## rutile-based superlattice of TiO2 and SiO2 layered parallel to the (100) plane, 1 and 1 cation planes in turn, stress-free, space group Cmmm, the ideal rutile cell's axes
PBEsol results
remark: the same calculation in PBEsol on the r2SCAN+rVV10 structure missed its lab check
a-axis high-frequency permittivity ε∞: 5.27
ε∞ (E ∥ b): 5.27
optical dielectric constant along the c axis: 6.56

## SrGeO3 with the perovskite structure, stress-free, space group I4/mcm, pseudocubic axes a ≤ b ≤ c
LDA results
remark: the same calculation in PBEsol on the r2SCAN+rVV10 structure missed its lab check; its symmetry isn't settled; the gap is narrow, which makes responses unsure
a-axis high-frequency permittivity ε∞: 4.72
ε∞ (E ∥ b): 4.72
optical dielectric constant along the c axis: 4.69

## rutile-type TiO2, (001) film strained 25% of the way to the lattice of RhO2, space group P42/mnm, the ideal rutile cell's axes a ≤ b
LDA results
remark: the same calculation in PBEsol on the r2SCAN+rVV10 structure missed its lab check
a-axis high-frequency permittivity ε∞: 7.51
ε∞ (E ∥ b): 7.51
optical dielectric constant along the c axis: 8.82

## a (001) superlattice of rutile TiO2 and SnO2, 2 and 1 cation planes in turn, stress-free, space group P21/c, the ideal rutile cell's axes a ≤ b
PBEsol results
remark: the same calculation in PBEsol on the r2SCAN+rVV10 structure missed its lab check; the rutile cell can't hold a distortion that may lower it
a-axis high-frequency permittivity ε∞: 5.98
ε∞ (E ∥ b): 6.12
optical dielectric constant along the c axis: 6.96

## perovskite SrTiO3 with 1 Ba for Sr in 4 formula units, (001) film at +2% biaxial strain, space group Pm, pseudocubic axes a ≤ b
PBEsol results
remark: the same calculation in PBEsol on the r2SCAN+rVV10 structure missed its lab check; functionals give different space groups; for one orientation of the dopants
a-axis high-frequency permittivity ε∞: 5.63
ε∞ (E ∥ b): 5.63
optical dielectric constant along the c axis: 6.10

## CaTiO3 (perovskite, 8 f.u. cell, 1 Ge in place of Ti), stress-free, space group P-1, pseudocubic axes a ≤ b ≤ c
PBEsol results
remark: the same calculation in PBEsol on the r2SCAN+rVV10 structure missed its lab check
a-axis high-frequency permittivity ε∞: 6.00
ε∞ (E ∥ b): 6.03
optical dielectric constant along the c axis: 6.02

## Al-doped rutile TiO2 with 2 Al replacing Ti and 1 O vacancy per 16 formula units, lowest arrangement found, (110) film clamped to the lattice of SnO2, space group P1, the ideal rutile cell's axes a ≤ b
PBEsol on r2SCAN+rVV10 geometries results
remark: this method missed its lab check; the rutile cell can't hold a distortion that may lower it; for one orientation of the dopants
a-axis high-frequency permittivity ε∞: 5.78
ε∞ (E ∥ b): 5.81
optical dielectric constant along the c axis: 6.57

## SrTiO3 (perovskite, 4 f.u. cell, 3 Ba in place of Sr), lowest arrangement found, (110) film at -2% biaxial strain, space group Pmm2, pseudocubic axes a ≤ b
LDA results
remark: the same calculation in PBEsol on the r2SCAN+rVV10 structure missed its lab check; for one orientation of the dopants
a-axis high-frequency permittivity ε∞: 6.29
ε∞ (E ∥ b): 6.29
optical dielectric constant along the c axis: 6.55